{"compound": "CaGa", "space_group": "Cmcm", "system": "on the lattice of CaSi", "method": "rSCAN", "density of states within about 0.2 eV of the Fermi level [states/eV per atom]": 0.642}
{"compound": "tetragonal CaSn2ZnSe4", "space_group": "P4mm", "method": "rev-vdW-DF2", "density of states within about 0.2 eV of the Fermi level [states/eV per atom]": 0.234}
{"compound": "orthorhombic Zr2SiGe", "space_group": "Pmn2_1", "system": "(001)-plane biaxial strain: -3%", "method": "AM05", "density of states within about 0.2 eV of the Fermi level [states/eV per atom]": 0.271}
{"compound": "tetragonal Sr2NbRuO6", "space_group": "I4/m", "method": "r²SCAN", "density of states within about 0.2 eV of the Fermi level [states/eV per atom]": 0.305, "spin polarisation near the Fermi level [%]": -99.81, "largest spin moment on one atom [μB]": 0.800}
{"compound": "WC-type HfN", "method": "r²SCAN", "density of states within about 0.2 eV of the Fermi level [states/eV per atom]": 0.749}
{"compound": "ScB3N4", "space_group": "Imm2", "method": "vdW-DF-C09", "density of states within about 0.2 eV of the Fermi level [states/eV per atom]": 0.188}
{"compound": "L10 NiFe", "space_group": "P4/mmm", "system": "+3% uniaxial strain along [001], other dimensions held", "method": "LDA", "density of states within about 0.2 eV of the Fermi level [states/eV per atom]": 0.737, "mean Fermi velocity [10⁵ m/s]": 3.973, "spin polarisation near the Fermi level [%]": -14.15, "largest spin moment on one atom [μB]": 2.322, "energy relative to the unstrained cell [meV/atom]": 9.328, "uniaxial stress, positive in tension [GPa]": 10.37, "experiment": "unstrained Fe0.5Ni0.5 (alloy, Fm-3m): ordered moment = 2.6 μB (for Fe, neutron diffraction and magnetometry)"}
{"compound": "cubic Co3NiFe4", "space_group": "Im-3m", "system": "-4.5% axial strain in the [001] direction", "method": "r²SCAN", "density of states within about 0.2 eV of the Fermi level [states/eV per atom]": 0.775, "spin polarisation near the Fermi level [%]": -66.79, "largest spin moment on one atom [μB]": 3.081}
{"compound": "monoclinic CuAl3", "space_group": "C2/m", "method": "WC", "density of states within about 0.2 eV of the Fermi level [states/eV per atom]": 0.348, "mean Fermi velocity [10⁵ m/s]": 11.01}
{"compound": "perovskite-type YRh3B", "space_group": "Pm-3m", "system": "+4.5% biaxial strain in (110), no Poisson relaxation", "method": "r²SCAN", "density of states within about 0.2 eV of the Fermi level [states/eV per atom]": 0.750, "energy relative to the unstrained cell [meV/atom]": 72.74, "mean in-plane stress, positive in tension [GPa]": 15.91}
{"compound": "CuSbS2", "space_group": "R3m", "system": "at 4 GPa", "method": "TPSS", "density of states within about 0.2 eV of the Fermi level [states/eV per atom]": 0.570, "mean Fermi velocity [10⁵ m/s]": 4.892}
{"compound": "Ti3S2Se4", "system": "2D sheet", "method": "PBEsol", "density of states within about 0.2 eV of the Fermi level [states/eV per atom]": 0.274}